Simulation summary

Formula	System	Functional	Remark	IR intensity per cell with the field normal to the surface [km/mol]
amorphous InGaZnO4 slab bearing 6.9 OH per square nanometer of surface	band of the torsion of OH bonded to Ga (mixed with the rock of CH3 bonded to Sn; one mode per cell) at the reacting site after the step O-SnMe3* + H2O → O-SnMe2(OH)* + CH4 (earlier: SnMe4 binds at O-H and loses Me as CH4), cell covering 1.2 square nanometres	r2SCAN+rVV10	not checked against measurements; one small patch, and a learned potential made the glass; the product may have lower forms	22
β-Si3N4(0001) with 6.0 NH2 and 6.0 NH per nm²	band of the scissor of NH2 bonded to Si (mixed with the scissor of NH2 bonded to Hf; the lower in wavenumber of 2 such; one mode per cell) at the reacting site before the step N-HfCl(NH2)2* + NH3 → N-Hf(NH2)3* + HCl (earlier: HfCl4 binds at N-H and loses Cl as HCl, then NH3 replaces the grafted group's Cl with NH2, releasing HCl (twice)), 1.5 nm² cell	r2SCAN+rVV10	not checked against measurements	11